compound; space group; theory; remark; excess enthalpy over a mechanical mixture of P4/mmm NaAuC2 and P4/mmm KAuC2 [meV atom⁻¹]
KNa2Au3C6; C2/m, monoclinic; DFT-LDA; doubtful: it includes the strain energy of another functional's geometry; 16.49